Computed values

TaWS₃Se in Pm, sheet, 1-layer | vdW-DF2 | calculated band gap 0.00 eV
(110) Zr₃RhN surface in Cmcm, 12.5 Å thick | HSE06 | calculated band gap 0.00 eV
MgCdZn₃Te₅ in R3m | AM05 | calculated band gap 1.07 eV
(001) TaV₂Ge₆ surface in C222, 6.6 Å thick | HSE06 | calculated band gap 0.00 eV